{"compound": "Ca2Ag4Ga3Sn", "space_group": "#115", "method": "r²SCAN", "electron occupation of the 4d subshell per silver atom": 9.7, "centroid of the occupied Ag 4d PDOS (EF = 0) [eV]": -5.39, "electron occupation of the 4s subshell per gallium atom": 1.5, "centroid of the occupied Ga 4s PDOS (EF = 0) [eV]": -6.34, "electron occupation of the 4p subshell per gallium atom": 2.7, "centroid of the occupied Ga 4p PDOS (EF = 0) [eV]": -2.53}
{"compound": "NiTi(PO4)2", "space_group": "P21/m", "method": "r²SCAN+U", "electron occupation of the 3d subshell per nickel atom": 8.2, "band center ε_3d − E_VBM of occupied Ni states [eV]": -2.28, "electron occupation of the 3d subshell per titanium atom": 1.9, "band center ε_3d − E_VBM of occupied Ti states [eV]": -3.86, "electron occupation of the 3p subshell per phosphorus atom": 1.0, "band center ε_3p − E_VBM of occupied P states [eV]": -5.37}
{"compound": "Nb6RhC4", "space_group": "Cmcm", "method": "r²SCAN", "electron occupation of the 4d subshell per niobium atom": 4.0, "centroid of the occupied Nb 4d PDOS (EF = 0) [eV]": -3.66, "electron occupation of the 4d subshell per rhodium atom": 8.2, "centroid of the occupied Rh 4d PDOS (EF = 0) [eV]": -3.38, "electron occupation of the 2p subshell per carbon atom": 3.2, "centroid of the occupied C 2p PDOS (EF = 0) [eV]": -4.54}
{"compound": "CoPt5Sb", "space_group": "#123", "method": "r²SCAN", "electron occupation of the 5p subshell per antimony atom": 3.2, "centroid of the occupied Sb 5p PDOS (EF = 0) [eV]": -4.70}
{"compound": "UOsGa5", "space_group": "P4/mmm", "method": "r²SCAN", "electron occupation of the 6d subshell per uranium atom": 3.1, "centroid of the occupied U 6d PDOS (EF = 0) [eV]": -3.21, "electron occupation of the 5f subshell per uranium atom": 3.0, "centroid of the occupied U 5f PDOS (EF = 0) [eV]": -0.63, "electron occupation of the 5d subshell per osmium atom": 7.1, "centroid of the occupied Os 5d PDOS (EF = 0) [eV]": -2.50}
{"compound": "K3TaPo3Se", "space_group": "#160", "method": "r²SCAN+rVV10", "electron occupation of the 4p subshell per selenium atom": 4.7, "band center ε_4p − E_VBM of occupied Se states [eV]": -2.49}
{"compound": "BaAu2Ga2Sn", "space_group": "#164", "method": "r²SCAN", "electron occupation of the 5p subshell per barium atom": 5.9, "centroid of the occupied Ba 5p PDOS (EF = 0) [eV]": -13.82, "electron occupation of the 5d subshell per gold atom": 9.6, "centroid of the occupied Au 5d PDOS (EF = 0) [eV]": -4.97, "electron occupation of the 4s subshell per gallium atom": 1.5, "centroid of the occupied Ga 4s PDOS (EF = 0) [eV]": -5.96}
{"compound": "Li2CuCl3", "space_group": "#44", "method": "r²SCAN", "electron occupation of the 3d subshell per copper atom": 9.9, "band center ε_3d − E_VBM of occupied Cu states [eV]": -0.57, "electron occupation of the 3p subshell per chlorine atom": 5.7, "band center ε_3p − E_VBM of occupied Cl states [eV]": -4.37}
{"compound": "V5Ru3", "space_group": "#65", "method": "r²SCAN", "electron occupation of the 3d subshell per vanadium atom": 3.9, "centroid of the occupied V 3d PDOS (EF = 0) [eV]": -2.40, "electron occupation of the 4d subshell per ruthenium atom": 7.3, "centroid of the occupied Ru 4d PDOS (EF = 0) [eV]": -3.63}
{"compound": "C12H12Cl4N2O2Pu", "space_group": "P-1", "method": "r²SCAN+rVV10", "electron occupation of the 3p subshell per chlorine atom": 5.5, "band center ε_3p − E_VBM of occupied Cl states [eV]": -1.17}
{"compound": "La2FeN3", "space_group": "#15", "method": "r²SCAN", "electron occupation of the 5d subshell per lanthanum atom": 1.4, "band center ε_5d − E_VBM of occupied La states [eV]": -2.48, "electron occupation of the 4f subshell per lanthanum atom": 0.2, "band center ε_4f − E_VBM of occupied La states [eV]": -1.59, "electron occupation of the 3d subshell per iron atom": 6.1, "band center ε_3d − E_VBM of occupied Fe states [eV]": -3.43}
{"compound": "Sr2Pd3CuSn4", "space_group": "#115", "method": "r²SCAN", "electron occupation of the 4d subshell per palladium atom": 9.4, "centroid of the occupied Pd 4d PDOS (EF = 0) [eV]": -3.31, "electron occupation of the 3d subshell per copper atom": 9.8, "centroid of the occupied Cu 3d PDOS (EF = 0) [eV]": -3.06, "electron occupation of the 5s subshell per tin atom": 1.5, "centroid of the occupied Sn 5s PDOS (EF = 0) [eV]": -7.48}
{"compound": "Ca3SiO4Cl2", "space_group": "#14", "method": "r²SCAN", "electron occupation of the 3p subshell per silicon atom": 0.9, "band center ε_3p − E_VBM of occupied Si states [eV]": -3.35, "electron occupation of the 2p subshell per oxygen atom": 5.3, "band center ε_2p − E_VBM of occupied O states [eV]": -1.75, "electron occupation of the 3p subshell per chlorine atom": 5.7, "band center ε_3p − E_VBM of occupied Cl states [eV]": -1.51}
{"compound": "Ti11Ir4Ga9", "space_group": "#65", "method": "r²SCAN", "electron occupation of the 4p subshell per gallium atom": 2.5, "centroid of the occupied Ga 4p PDOS (EF = 0) [eV]": -3.33}
{"compound": "C28H26N2O4Ti", "space_group": "#5", "method": "r²SCAN+rVV10", "electron occupation of the 2p subshell per nitrogen atom": 3.9, "band center ε_2p − E_VBM of occupied N states [eV]": -3.88, "electron occupation of the 1s subshell per hydrogen atom": 0.7, "band center ε_1s − E_VBM of occupied H states [eV]": -5.95, "electron occupation of the 3d subshell per titanium atom": 2.3, "band center ε_3d − E_VBM of occupied Ti states [eV]": -2.73}
{"compound": "CeCmCl5", "space_group": "#11", "method": "r²SCAN+U", "electron occupation of the 5d subshell per cerium atom": 1.4, "band center ε_5d − E_VBM of occupied Ce states [eV]": -4.97, "electron occupation of the 4f subshell per cerium atom": 1.3, "band center ε_4f − E_VBM of occupied Ce states [eV]": -0.98, "Cm 6d orbital occupancy per atom": 1.6, "center of gravity of occupied Cm 6d states relative to the valence band edge Ev [eV]": -4.51}
{"compound": "Hf3FeRu4", "space_group": "#123", "method": "r²SCAN", "electron occupation of the 5d subshell per hafnium atom": 2.9, "centroid of the occupied Hf 5d PDOS (EF = 0) [eV]": -2.79, "electron occupation of the 3d subshell per iron atom": 6.4, "centroid of the occupied Fe 3d PDOS (EF = 0) [eV]": -3.68, "electron occupation of the 4d subshell per ruthenium atom": 7.4, "centroid of the occupied Ru 4d PDOS (EF = 0) [eV]": -2.48}
{"compound": "C14H8N4S2", "space_group": "#14", "method": "r²SCAN+rVV10", "electron occupation of the 3p subshell per sulfur atom": 3.8, "band center ε_3p − E_VBM of occupied S states [eV]": -4.10}
{"compound": "Sr4HgSn2", "space_group": "R-3m", "method": "r²SCAN", "electron occupation of the 5d subshell per mercury atom": 10, "band center ε_5d − E_VBM of occupied Hg states [eV]": -7.67, "electron occupation of the 5s subshell per tin atom": 1.7, "band center ε_5s − E_VBM of occupied Sn states [eV]": -6.65, "electron occupation of the 5p subshell per tin atom": 4.4, "band center ε_5p − E_VBM of occupied Sn states [eV]": -1.12}
{"compound": "RbGaPaBr6", "space_group": "P-31c", "method": "r²SCAN+rVV10", "electron occupation of the 4p subshell per rubidium atom": 6.0, "band center ε_4p − E_VBM of occupied Rb states [eV]": -11.26, "electron occupation of the 4s subshell per gallium atom": 2.0, "band center ε_4s − E_VBM of occupied Ga states [eV]": -3.92, "electron occupation of the 4p subshell per gallium atom": 0.9, "electron occupation of the 6d subshell per protactinium atom": 2.2}
{"compound": "ZrMnFe", "space_group": "#6", "method": "r²SCAN", "electron occupation of the 4d subshell per zirconium atom": 3.2, "centroid of the occupied Zr 4d PDOS (EF = 0) [eV]": -1.93, "electron occupation of the 3d subshell per manganese atom": 5.7, "centroid of the occupied Mn 3d PDOS (EF = 0) [eV]": -2.61, "electron occupation of the 3d subshell per iron atom": 6.8, "centroid of the occupied Fe 3d PDOS (EF = 0) [eV]": -2.23}
{"compound": "C16H12CdN2O8", "space_group": "#13", "method": "r²SCAN+rVV10", "electron occupation of the 2p subshell per nitrogen atom": 3.0, "band center ε_2p − E_VBM of occupied N states [eV]": -6.35, "electron occupation of the 1s subshell per hydrogen atom": 0.7, "band center ε_1s − E_VBM of occupied H states [eV]": -5.73, "electron occupation of the 4d subshell per cadmium atom": 10, "band center ε_4d − E_VBM of occupied Cd states [eV]": -5.76}
{"compound": "Sc6SnAs2S3", "space_group": "C2/m", "method": "r²SCAN", "electron occupation of the 3d subshell per scandium atom": 1.9, "centroid of the occupied Sc 3d PDOS (EF = 0) [eV]": -3.12, "electron occupation of the 5s subshell per tin atom": 1.4, "centroid of the occupied Sn 5s PDOS (EF = 0) [eV]": -7.72, "electron occupation of the 5p subshell per tin atom": 3.2, "centroid of the occupied Sn 5p PDOS (EF = 0) [eV]": -2.07}
{"compound": "RbK2Mg3H9", "space_group": "#166", "method": "r²SCAN", "electron occupation of the 4p subshell per rubidium atom": 6.0, "band center ε_4p − E_VBM of occupied Rb states [eV]": -10.14, "electron occupation of the 3p subshell per potassium atom": 6.0, "band center ε_3p − E_VBM of occupied K states [eV]": -13.13, "electron occupation of the 1s subshell per hydrogen atom": 1.7, "band center ε_1s − E_VBM of occupied H states [eV]": -1.76}